First-principles data

We ran GAM on the (11-20) surface of VCoSi [R-3m] (7.5 Å film) (remark: doubtful) and found that its work function φ is 4.30 eV.
When a (110)-oriented TaWMo surface [I4mm] (13.5 Å slab) is calculated with r²SCAN+SOC, the work function φ is 4.66 eV.
When a (112̄0)-oriented In₃Cu₂Co₂Sb₃ surface [P3m1] (4.1 Å slab) is calculated with HSE06, the work function φ is 4.35 eV.
We ran r²SCAN on a (112̄0)-oriented Ca₄S₃ surface [R3̄m] (9.9 Å slab) and found that its work function φ is 2.38 eV.
We ran r²SCAN+rVV10 on the (100) surface of BaNi2SnSb [P4/nmm] (9.0 Å film) and found that its work function φ is 3.75 eV.
We ran r²SCAN+SOC on a (110)-oriented LaYAgZn surface [F4̄3m] (10.3 Å slab) and found that its work function φ is 3.15 eV.
We ran PBEsol on a (100)-oriented SrRuPF surface [P4/nmm] (8.0 Å slab) and found that its work function φ is 3.65 eV.
We ran GAM on a (101)-oriented Ca₃MgAg₂ surface [P4/mmm] (10.4 Å slab) and found that its work function φ is 3.19 eV.
We ran r²SCAN on a (100)-oriented Hf₂MoZn₂ surface [Cmmm] (5.4 Å slab) and found that its work function φ is 3.89 eV.
When the (110) surface of Sc3CoIn2 [P4/mmm] (6.7 Å film) is calculated with PBEsol, the work function φ is 3.94 eV.
We ran rVV10 on a sheet of TiSn3S2Se6 [Cm] (2 layers) and found that its work function φ is 6.01 eV.
When a (101) film of Y3Rh2Sn (about 10 Å thick (on the ordered crystal's own axes)) is calculated with mBEEF, the work function φ is 3.26 eV.
When a (112̄0)-oriented ZrAuIn surface [P6₃/mmc] (9.6 Å slab) is calculated with PBEsol, the work function φ is 4.33 eV.
We ran HSE06 on a (100)-oriented CaCo₂Si₂N surface [I4/mmm] (7.4 Å slab) and found that its work function φ is 4.27 eV.
When the (110) surface of HfZrAg [I4mm] (6.8 Å film) is calculated with r²SCAN+SOC, the work function φ is 3.76 eV.
We ran r²SCAN+D3(BJ) on an isolated sheet of SnGeBi₄Te₈ [Cm] (2-layer-thick film) (remark: doubtful) and found that its work function φ is 5.28 eV.